| formula | space group | method | effective mass of holes at an angle of 17° to [011] [m₀] |
|---|---|---|---|
| C13H9N2O3ReS | P-1, triclinic | r²SCAN+rVV10 | 25 |